Crystal; Space group; System; Theory; Remark; Result
Ti3TaN4; R-3m; -; r2SCAN; -; "elastic shear modulus 184 GPa; Young's modulus (Y) 459 GPa"
Cu2Si; P63/mmc; -; r2SCAN; -; volume 12 Å³ per atom
Li2GaGeO3N; P21; -; HSE06; -; volume 11 Å³ per atom
CaY3Te3I2; R3m; -; r2SCAN+rVV10; -; incompressibility 32 GPa
BaBi3Ge3As5O24; P3; -; HSE06; -; formation enthalpy -1.5 eV per atom
MgGa2N2; R-3m; start: r²SCAN, carriers: holes; G0W0@r2SCAN, with spin-orbit coupling where it matters, averaged at 300 K, over all directions; -; ⟨mh*⟩ (G₀W₀) 0.50 m₀
Cs3Bi2V3O12; R3c; -; G0W0@r2SCAN (with r2SCAN's spin-orbit coupling added); -; "theoretical min. direct gap (G0W0, incl. SOC) 4.87 eV; theoretical G₀W₀+SOC gap difference Eg(direct) − Eg(fundamental) 0.03 eV"
LiMgCdInTe4; I-4; -; Meep, on r2SCAN with the gap of HSE06; -; "wire-grid polarizer extinction ratio at 248 nm 47.2 dB; transmission of the wire grid at 248 nm 41 %"
SrCaNi2H6; P4/mmm; -; r2SCAN; -; total magnetic moment per atom 0.0 Bohr magnetons per atom
spinel MnCr2S4(100) surface; Fd-3m; -; r2SCAN; may be polar; specific surface energy 0.9 J/m²
TiW18O38; P3; temperature: 300, grain: 50; r2SCAN+U; -; "lattice thermal conductivity along the most conductive direction at 300 K (BTE, r2SCAN+U) 16.75 W m-1 K-1; average lattice thermal conductivity of the isotopically pure crystal at 300 K (BTE, r2SCAN+U) 16.68 W m-1 K-1; relative weight of four-phonon processes in the scattering of heat-conducting phonons at 300 K (r2SCAN+U Boltzmann transport) 1.3 %; r2SCAN+U BTE phonon MFP at 50% thermal conductivity accumulation at 300 K 236.2 nm; r2SCAN+U phonon thermal conductivity in the a direction at 300 K from Boltzmann transport theory 16.75 W m-1 K-1; lattice contribution to the thermal conductivity along b at 300 K (Peierls–Boltzmann equation, r2SCAN with a Hubbard U correction) 16.75 W m-1 K-1"
CaBeSi(11-24) surface; P63/mmc; -; r2SCAN; -; vacuum work function 3.7 eV